Within BEEF-vdW, YAuGe (space group P63mc, no. 186) is found to have an enthalpy of formation of -0.78 eV per atom.

Within rev-vdW-DF2, Ga4N3P (space group P3m1) is found to have an enthalpy of formation of -0.36 eV per atom.